{"compound": "Li2AuAlP2", "space_group": "Ibam", "method": "r2SCAN+rVV10", "enthalpy of formation [eV/atom]": -0.55}